First-principles data

When K2IrTlH6 (#225) (start: HSE06) is calculated with derived from G₀W₀@HSE06, the widening of HSE06's gap by G0W0 is 1.04 eV. When CsRbH2 (#123) (start: HSE06) is calculated with derived from G₀W₀@HSE06, the widening of HSE06's gap by G0W0 is 1.74 eV. We ran derived from G₀W₀@HSE06 on CsH7 (P213) (start: HSE06) and found that its widening of HSE06's gap by G0W0 is 2.10 eV. When Na3NCl6 (#2) (start: HSE06) is calculated with derived from G₀W₀@HSE06, the widening of HSE06's gap by G0W0 is 2.26 eV. When KAuH3 (I4/mmm) (start: HSE06) is calculated with derived from G₀W₀@HSE06, the widening of HSE06's gap by G0W0 is 0.80 eV. When Li4TiO4 (Cmcm) is calculated with derived from G₀W₀@HSE06, the widening of HSE06's gap by G0W0 is 1.70 eV. When Cs2AgBiCl6 double perovskite (Fm-3m) is calculated with derived from G₀W₀@HSE06, the widening of HSE06's gap by G0W0 is 0.95 eV. We ran derived from G₀W₀@HSE06 on cesium sulfide (#194) and found that its widening of HSE06's gap by G0W0 is 1.12 eV.